DFT results

Crystal & System & Functional & Remark & Result \\
\hline
amorphous In-Ga oxide (In:Ga = 2:1) & O atom (bonded to 1 In and 2 Ga; 3.44 Å from the defect) at interstitial H (charge +1; as a hydroxyl; nearest metals In at 2.6 Å, In at 2.8 Å, In at 2.8 Å, Ga at 3.3 Å and In at 3.6 Å) & r2SCAN & such values missed their lab check; a learned potential made the glass & oxygen-17 quadrupolar coupling C_Q 5.67 MHz; quadrupolar asymmetry 0.69 \\
a-InGaO (In:Ga = 1:2) & O atom (bonded to 2 In and 2 Ga at 1.85 to 2.26 Å), defect-free, quenched sample 8 & LAK on r²SCAN geometries & such values missed their lab check; a learned potential made the glass & oxygen-17 quadrupolar coupling C_Q 2.79 MHz \\
amorphous oxide with a metal composition of In:Ga:Zn = 2:3:1 & O atom (bonded to 2 In and 2 Ga; 3.84 Å from the defect) at interstitial H (charge -1; as a hydroxyl; nearest metals In at 2.6 Å, Ga at 2.8 Å, In at 2.9 Å, Ga at 3.0 Å and In at 3.1 Å) & HSE06 on r²SCAN geometries & such values missed their lab check; a learned potential made the glass; metals trap two of the electrons, and in HSE06 such forms are almost never as stable as charge +1; includes a lasting rearrangement of the glass & oxygen-17 quadrupolar coupling C_Q 3.28 MHz \\
amorphous In-Ga oxide (In:Ga = 1:5) & O atom (bonded to 3 Ga; 3.38 Å from the defect) at interstitial H (charge -1; as a hydroxyl; nearest metals Ga at 2.3 Å, Ga at 2.5 Å, Ga at 2.6 Å, Ga at 2.7 Å and Ga at 2.7 Å) & LAK on r²SCAN geometries & such values missed their lab check; a learned potential made the glass; metals trap two of the electrons, and in HSE06 such forms are almost never as stable as charge +1; includes a lasting rearrangement of the glass & oxygen-17 quadrupolar coupling C_Q 5.69 MHz \\